Computed values

According to DFT (r2SCAN), Dy3Cu4Si4 (Immm) has an absorption of a small sphere in water (400 to 700 nm) of 12 μm²/μm³ and an absorption of a small sphere in water (700 to 1350 nm) of 4.9 μm²/μm³.

At the DFT (r2SCAN) level, Nb2AuC (R3m) shows an elastic constant (C11) of 294 GPa, an elastic constant (C12) of 131 GPa, an elastic constant (C13) of 163 GPa, an elastic constant (C33) of 314 GPa, an elastic constant (C44) of 55.0 GPa and an elastic constant (C14) of 2.5 GPa.